At the LDA level, Cu substituting for In in In2S3 (R-3c) (1 in 12) shows a net spin moment of the cell of 0.001 μB and a largest spin moment on one atom of 0.000 μB.
At the HISS level, SnSi4 (Cm) shows a calculated widest gap near the Fermi level of 0.753 eV and a calculated gap between filled and empty levels of 0.753 eV.
According to DD-r2SCANH, In substituting for Ag in AgBC4N4 (P-43m) (1 in 4) has a calculated widest gap near the Fermi level of 6.933 eV and a calculated gap between filled and empty levels of 6.933 eV.
At the r²SCAN level, Sb(As) in ordered In0.25Ga0.75P0.75As0.25 (R3m, #160) (1/4 substitution) shows a lattice constant a of 3.981 Å, a lattice constant c of 39.41 Å, a mean distance from the doped site to its 4 nearest neighbours of 2.640 Å and a change in volume per atom of 1.594 %.
According to BLYP, O(i) (q = 0) in Ir2BaO6 (P-31m, #162) (27-atom host supercell) has a density of states within about 0.4 eV of the Fermi level of 0.620 states/eV per atom.
At the GGA-PBEsol level, RuMoGe2 (P2_1, #4) shows an energy of formation of -0.24 eV/atom.
At the WC level, ordered BaMo0.5W0.5O3 (Fm-3m, #225) (remark: doubtful: it includes the strain energy of another functional's geometry) shows an energy of formation of -2.49 eV/atom.
At the r²SCAN level, a (100)-oriented InPtRh2 surface (I4/mmm, #139) (t_film = 8.0 Å) shows a density of states within about 0.2 eV of the Fermi level of 1.202 states/eV per atom.
At the r²SCAN level, Rb2IrF6 (Fm-3m) (remark: doubtful: the average over energy may be far from the value at the Fermi level itself, and can even change the other way) shows a density of states within about 0.4 eV of the Fermi level of 0.489 states/eV per atom and a spin polarisation near the Fermi level of -89.11 %.
According to HISS, a (110)-oriented Sn2Au2CuAg surface (Cmme, #67) (t_film = 5.3 Å) has a density of states within about 0.2 eV of the Fermi level of 0.291 states/eV per atom.
According to GGA-PBEsol, a (11-20) film of InCdPSe (≈8-Å-thick layer with the outermost P substituted by Sb, indices in the ordered crystal's lattice basis) has an electron affinity of 3.87 eV.
According to MACE-MPA-0 (machine-learned potential), a (100)-oriented ZrYGe surface (I4/mmm, #139) (t_film = 8.2 Å) has a surface energy of 1.36 J/m2.
According to optB88-vdW, δ-Ni2Al3 has a density of states within about 0.4 eV of the Fermi level of 0.287 states/eV per atom.
At the r²SCAN level, a (110)-oriented Au3V surface (P4/nmm, #129) (t_film = 8.8 Å) (remark: doubtful: the cell isn't fully relaxed) shows a surface energy of 1.10 J/m2.
According to r2SCAN+D3(BJ), a (100)-oriented Al6P5Sb surface (C2, #5) (t_film = 17.7 Å) has an electron affinity of 4.39 eV.
At the LDA level, a (100)-oriented PdBaGeSi2 surface (I4mm, #107) (t_film = 4.4 Å) (remark: doubtful: it includes the strain energy of another functional's geometry) shows a surface energy of 1.03 J/m2.
At the HSE06 level, In3Se2S2 (C2/m, #12) shows a density of states within about 0.2 eV of the Fermi level of 0.167 states/eV per atom.
At the HISS+SOC level, a sheet of GaTaOCl4 (C2, #5) (3 ML) shows a calculated smallest direct gap of 3.367 eV and a hole mass (harmonic mean over directions) of 0.698 m_e.
According to GGA-PBEsol, Ga(In) (6-fold site) in In4PdLa (P2_1/m, #11) (1/16 substitution) has a density of states within about 0.4 eV of the Fermi level of 0.377 states/eV per atom.
According to r²SCAN, a (100)-oriented BiSc2La2Sb surface (I4mm, #107) (t_film = 4.5 Å) has a density of states within about 0.2 eV of the Fermi level of 1.795 states/eV per atom.
According to r²SCAN, Cd2K2STe2 (C2/m, #12) has a lattice constant a of 14.69 Å, a lattice constant b of 4.556 Å and a lattice constant c of 8.261 Å.
According to HSE12s+SOC, a (101)-oriented Al5RhRu4 surface (P4/mmm, #123) (t_film = 8.7 Å) (remark: doubtful: it includes the strain energy of another functional's geometry) has a surface energy of 2.70 J/m2.
According to LDA, V(Te) (q = 0) in a sheet of SiBiTe3 (30-atom supercell, referenced to the pure elements) (remark: doubtful: it includes the strain energy of another functional's geometry) has a defect formation energy of 1.66 eV.
At the GGA-PBEsol level, Sb substituting for Ge (site 2 of 2) in La8PtGe5 (I-4) (1 in 10) shows a substitution energy of -0.73 eV.
At the GGA-PBEsol level, RbClF (I4/mmm, #139) shows a lowest optical phonon at the zone centre (negative if imaginary) of 45.74 cm⁻¹.
At the r2SCAN+SOC level, a (101)-oriented W4Ta3 surface (I4/mmm, #139) (t_film = 9.5 Å) (remark: doubtful: it includes the strain energy of another functional's geometry) shows a surface energy of 3.77 J/m2.
At the r²SCAN level, W(Cr) in Ga4Cr (R-3m, #166) (1/5 substitution) shows a density of states within about 0.4 eV of the Fermi level of 0.192 states/eV per atom.
At the r2SCAN+SOC level, V(Pt) (q = 0) (site 3 of 3) in Al3NiPt4Y2 (P-4m2, #115) (30-atom supercell, referenced to the pure elements) shows a defect formation energy of 2.76 eV.
At the BLYP level, WTa5C6 (C2/m, #12) (remark: doubtful) shows a density of states within about 0.4 eV of the Fermi level of 0.364 states/eV per atom.
According to HSE06, Ta(Sc) (12-fold site) in MoSc6As2 (P-62m, #189) (1/18 substitution) has a substitution energy of 0.61 eV.
At the HSE06 level, a (100)-oriented Sn4PbSeTe4 surface (I4/mmm, #139) (t_film = 8.8 Å) shows an ionization energy of 4.72 eV.
According to PET-OMAD-S (machine-learned potential), Ba3Sr3SnPb2Ge3 (C2) has an energy of formation of -0.60 eV/atom.